DFT results

Formula & Space group & System & Functional & Remark & Result \\
\hline
HfV$_5$CN$_5$ & P3m1, No. 156 & -1.2% biaxial strain in the (0001) plane & LAK & - & density of states N(E) averaged over approximately E$_F$ ± 0.4 eV 0.602 states/eV per atom \\
Y2TaNbO8 & C2 & - & r2SCAN meta-GGA & - & formation energy from the elements -3.6 eV atom⁻¹ \\
ordered InSe$_{0.75}$S$_{0.25}$ & - & two-dimensional (2D) nanosheet, +2.4% biaxial strain in its plane & PW91 & doubtful & electron affinity (EA) 4.8 eV \\
rhombohedral BiAlO3 & R3c & +2% biaxial strain in the (0001) plane & DFT (PBEsol) & - & volume 11 Å³/atom \\